First-principles data

HSE run on Co2Cu2In2BiSb in P1, P1 order with 67% unlike pairs (remark: doubtful: it includes the strain energy of another functional's geometry) finished: formation energy = 0.24 eV/atom